Simulation summary

Within PBEsol+D3, InGaSTe in P-3m1 (-0.5% biaxial strain in the (0001) plane) is found to have a cell volume per atom of 26.5 Å³/atom.

SrTiSb in I4/mmm (+0.5% biaxial strain in the (110) plane) was studied in r²SCAN, where its cell volume per atom equals 27.9 Å³/atom.

Ga2PSb in R3m (-2.4% biaxial strain in the (0001) plane) was studied in r²SCAN, where its cell volume per atom equals 23.5 Å³/atom.

CaYC4 in Cmmm (+3% uniaxial strain along [001]) was studied in optB88-vdW, where its cell volume per atom equals 14.9 Å³/atom.